* Al2Ru (111) surface (space group Fm-3m), film thickness 13.3 Å: GGA-PBE (remark: doubtful: it includes the strain energy of another functional's geometry) surface energy 1.33 J m⁻²